Computed values

reaction Rh(hfac)(CO)2* → Rh(hfac)(CO)* + CO* on Rh(211) precovered with 1.1 hfac per nm², 1.78 nm² cell, hfac: hexafluoroacetylacetonate
functional: rev-vdW-DF2
rhodium-carbon distance in the activated complex (bond being broken): 2.54 angstrom
magnitude of the imaginary vibrational wavenumber at the saddle point, slab kept rigid: 95 cm⁻¹
Q_ads^TS (Bader, net): -1.03 e
ZPE(TS) − ZPE(reactant state): -0.02 eV

the reaction Rh(CO)* → Rh* + CO* on Si-terminated MnP-type RhSi(011) (axes b < a < c) precovered with 15.2 Si per nm², 1.58 nm² cell
functional: rev-vdW-DF2
remark: the surface itself rearranges
rhodium-carbon distance in the activated complex (bond being broken): 2.87 angstrom
magnitude of the imaginary vibrational wavenumber at the saddle point, slab kept rigid: 72 cm⁻¹
Q_ads^TS (Bader, net): -1.45 e
ZPE(TS) − ZPE(reactant state): -0.03 eV